{"formula": "orthorhombic MgSb", "sg": "Pnma, no. 62", "xc": "r²SCAN+rVV10", "real part of the dielectric function at 633 nm": 4.6, "Im(ε) at 633 nm": 1.9}
{"formula": "trigonal BaSrMg2Sn2", "sg": "P-3m1, no. 164", "xc": "r²SCAN", "real part of the dielectric function at 633 nm": 8.2, "Im(ε) at 633 nm": 22}